{"compound": "D019 Co3Pt", "space_group": "P63/mmc", "system": "neutral Pt vacancy, 24-atom cell", "method": "r2SCAN+rVV10", "average DOS within approximately ±0.4 eV of the Fermi level [states/eV per atom]": 0.688, "spin polarization near E_F [%]": -62.55, "M_tot per cell [μB]": 36.35, "maximum site-projected spin moment [μB]": 2.064}
{"compound": "monoclinic YAg5Al7", "space_group": "C2, #5", "system": "neutral Ag vacancy (V_Ag) (next to 4 Ag and 6 Al), 26-atom cell", "method": "DFT-r2SCAN", "avg. 1NN radial relaxation around the defect (+ outward, − inward) [angstrom]": -0.074, "maximum host-atom displacement [angstrom]": 0.180}
{"compound": "VPdNi4", "space_group": "F-43m", "method": "DFT-HSE06", "average DOS within approximately ±0.4 eV of the Fermi level [states/eV per atom]": 0.553}
{"compound": "Ta3V8Au", "space_group": "P3m1", "system": "neutral Ta vacancy (next to 1 Au, 3 Ta and 12 V), 36-atom cell", "method": "WC", "average DOS within approximately ±0.4 eV of the Fermi level [states/eV per atom]": 1.113}